Computed values

formula & symmetry & system & method & remark & result & lab value \\
\hline
In & I4/mmm & (100) surface, 7.7 Å film & DFT-LDA & - & surface energy 0.5 J/m² & In (I4/mmm): mean surface energy 0.63 J/m² (generally measured just below melting point) \\
hexagonal Ge3Si3N8 & P-6 & neutral Si vacancy (V_Si), 28 atoms per supercell, pure elements as reference & DFT (PBEsol) & - & formation energy 11.8 eV & - \\
hexagonal TiNbN2(11-20) slab & P-6m2 & 4.4 Å thin film & DFT (PBE) & - & mean distance to the nearest neighbour 1.990 Å; distance between the film's outermost nuclei 2.828 Å; shortest distance between two atoms 1.940 Å & - \\
trigonal GaAlN2 & P3m1 & - & SevenNet-0 (machine-learned potential) & - & volume 11 Å³ per atom & - \\
monoclinic PtCu5(100) slab & C2/m & 12.9 Å thin film & MACE-MPA-0 (machine-learned potential) & - & surface energy 1.3 J/m² & - \\
In2AlAs2Sb & Imm2 & (100) surface, 6.4 Å film & PW91 & doubtful: it includes the strain energy of another functional's geometry & surface energy 0.5 J/m² & - \\
hexagonal close-packed Al(10-10) slab & - & 7.4 Å thin film & EAM (force field) & - & surface energy 0.9 J/m² & Al (fcc, Fm-3m): mean surface energy 1.14 J/m² \\
WZ AlAs & - & - & r2SCAN+D3(BJ) & doubtful: it includes the strain energy of another functional's geometry & formation energy -0.6 eV per atom & AlAs (cubic, F-43m): formation enthalpy -116.3 kJ/mol (298 K) \\
Mo2SSe3 & P3m1 & neutral Se vacancy (site 1 of 3), 24-atom cell, from the pure elements & PBE+D3(BJ) & - & formation energy 3.0 eV & - \\
rhombohedral Pb2Pd3As & R-3m & neutral Pd-on-Pb antisite (Pd_Pb), 24 atoms per supercell, pure elements as reference & r2SCAN+rVV10 & - & formation energy 0.1 eV & - \\
Ta & - & (001) slab, roughly 10 angstroms thick & DFT (PBEsol) & - & density of states within about 0.2 eV of the Fermi level 0.862 states/eV per atom & - \\
orthorhombic KBa2AsBr2 & Amm2 & Lu on the Ba site (Lu_Ba), substitution level 1/8 & PW91 & doubtful: the moment doesn't fit the electron count, so bands are partly filled on this k-mesh & net spin moment of the cell 0.751 μB; largest spin moment on one atom 0.309 μB & - \\
HfNCl & R-3m & neutral F interstitial, 24-atom cell, from the pure elements & SevenNet-l3i5 (machine-learned potential) & doubtful: it includes the strain energy of another functional's geometry & formation energy -0.8 eV & - \\
2H-WS2 & - & Cl on the S site (Cl_S), 1-in-16 doping, with +3% equibiaxial strain parallel to (0001) & PBE+D3(BJ) & - & substitution energy 1.6 eV & - \\
rhombohedral FeCl2 & R-3m & two-dimensional crystal, 2L & DFT (PBE) & - & work function 5.1 eV & - \\
monoclinic ScBN2(001) slab & C2/m & 14.6 Å thin film & DFT (PBE) & - & work function 4.3 eV & - \\